Simulation summary

[PBE0-D3(BJ)//ωB97X-D3(BJ)] the gas-phase ligand exchange Si(CH3)3(N(CH3)2) + SiCl(CH3)3 → SiCl(CH3)2(N(CH3)2) + Si(CH3)4 (remark: not checked against measurements): 298 K enthalpy of the transition structure for elementary step 2 of 2 on the singlet PES relative to infinitely separated reactants = 195.8 kJ mol⁻¹
[PBE0-D3(BJ)//ωB97X-D3(BJ)] ligand-exchange reaction RhCl3 + Al(N(CH3)2)3 → Rh(N(CH3)2)Cl2 + Al(N(CH3)2)2Cl in the gas phase (remark: not checked against measurements; a ground state's spin is unsure; spin-contaminated): 298 K enthalpy of the transition structure for elementary step 2 of 2 on the singlet PES relative to infinitely separated reactants = -155.7 kJ mol⁻¹
[PBE0-D3(BJ)//ωB97X-D3(BJ)] the gas-phase ligand exchange WOCl4 + In(CH3)3 → WO(CH3)Cl3 + In(CH3)2Cl (remark: not checked against measurements): 298 K enthalpy of the transition structure for elementary step 1 of 2 on the singlet PES relative to infinitely separated reactants = -17.2 kJ mol⁻¹
[ωB97M-V//ωB97X-D3(BJ)] CpNi(allyl) + BCl3 → CpNiCl + BCl2CH2CHCH2 exchange in the gas phase (remark: not checked against measurements; spin-contaminated): 298 K enthalpy of the transition structure for elementary step 1 of 2 on the singlet PES relative to infinitely separated reactants = 30.3 kJ mol⁻¹
[r2SCAN-D4//ωB97X-D3(BJ)] the gas-phase ligand exchange ReCl5 + Al(CH3)3 → Re(CH3)Cl4 + Al(CH3)2Cl (remark: not checked against measurements; a far lower saddle may exist; strong spin-orbit coupling is left out): TS enthalpy at 298 K vs. separated reactants (triplet path, step 2 of 2) = -61.9 kJ mol⁻¹
[r2SCAN-D4//ωB97X-D3(BJ)] bimolecular gas-phase exchange InCl3 + SiF4 → InCl2F + SiClF3 (remark: not checked against measurements; the saddle lies below the separated products; part of the path wasn't followed, so the barrier may be higher): 298 K enthalpy of the transition structure on the singlet PES relative to infinitely separated reactants = 51.6 kJ mol⁻¹
[ωB97M-V//ωB97X-D3(BJ)] gas-phase protolysis Pt(CH3)2(cod) + PH3 → Pt(CH3)(PH2)(cod) + CH4, cod: 1,5-cyclooctadiene (remark: this method missed its lab check on activation energies): 298 K enthalpy of the transition structure for elementary step 2 of 2 on the singlet PES relative to infinitely separated reactants = 101.1 kJ mol⁻¹
[PW6B95-D3(BJ)//ωB97X-D3(BJ)] bimolecular gas-phase exchange TaCl5 + Ga(CH3)3 → Ta(CH3)Cl4 + Ga(CH3)2Cl (remark: not checked against measurements): 298 K enthalpy of the transition structure for elementary step 1 of 2 on the singlet PES relative to infinitely separated reactants = -21.4 kJ mol⁻¹
[PW6B95-D3(BJ)//ωB97X-D3(BJ)] the gas-phase reaction WF6 + Si(NH2)(OSiH3)3 → W(NH2)F5 + SiF(OSiH3)3, second reactant: a molecular model of an amino group on oxide; surface modeled: silicon oxynitride (remark: not checked against measurements; DFT didn't confirm the whole path): 298 K enthalpy of the transition structure for elementary step 1 of 2 on the singlet PES relative to infinitely separated reactants = 24.0 kJ mol⁻¹
[ωB97M-V//ωB97X-D3(BJ)] reaction of gaseous PtH(CH3)(cod) with SiH4 to give PtH2(cod) and SiH3CH3, cod: 1,5-cyclooctadiene (remark: not checked against measurements): 298 K enthalpy of the transition structure for elementary step 2 of 2 on the singlet PES relative to infinitely separated reactants = 77.6 kJ mol⁻¹
[PW6B95-D3(BJ)//ωB97X-D3(BJ)] gas-phase ligand exchange NiH(tmeda)Cl + AlH3 → NiH2(tmeda) + AlH2Cl, tmeda: tetramethylethylenediamine (remark: not checked against measurements; a ground state's spin is unsure): 298 K enthalpy of the transition structure for elementary step 2 of 2 on the singlet PES relative to infinitely separated reactants = -143.0 kJ mol⁻¹
[PBE0-D3(BJ)//ωB97X-D3(BJ)] gas-phase silylation reaction Ti(N(CH3)2)4 + SiH2Cl2 → Ti(N(CH3)2)3(SiHCl2) + HN(CH3)2 (remark: not checked against measurements; part of the path wasn't followed, so the barrier may be higher): 298 K enthalpy of the transition structure for elementary step 2 of 2 on the singlet PES relative to infinitely separated reactants = 62.0 kJ mol⁻¹
[PBE0-D3(BJ)//ωB97X-D3(BJ)] gas-phase ligand exchange TaCp(CO)4 + AlCl3 → TaCl(CO)4 + AlCpCl2 (remark: not checked against measurements): 298 K enthalpy of the transition structure for elementary step 1 of 2 on the singlet PES relative to infinitely separated reactants = 55.3 kJ mol⁻¹
[r2SCAN-D4//ωB97X-D3(BJ)] gas-phase ligand exchange Sc(Me-amd)Cp2 + SiH3N(CH3)2 → Sc(N(CH3)2)Cp2 + SiH3N(C(CH3)(NCH3))(CH3), Me-amd: N,N'-dimethylacetamidinate (remark: not checked against measurements): 298 K enthalpy of the transition structure for elementary step 1 of 2 on the singlet PES relative to infinitely separated reactants = 41.8 kJ mol⁻¹
[ωB97M-V//ωB97X-D3(BJ)] gas-phase oxidative addition Rh(MeCp) + CH4 → RhH(MeCp)(CH3) (remark: this method missed its lab check on activation energies; DFT didn't confirm the whole path): TS enthalpy at 298 K vs. separated reactants (triplet path, step 2 of 2) = 29.0 kJ mol⁻¹
[ωB97M-V//ωB97X-D3(BJ)] gas-phase protolysis Pt(MeCp)(CH3)2I + HI → Pt(MeCp)(CH3)I2 + CH4 (remark: this method missed its lab check on activation energies): 298 K enthalpy of the transition structure for elementary step 2 of 2 on the singlet PES relative to infinitely separated reactants = 103.8 kJ mol⁻¹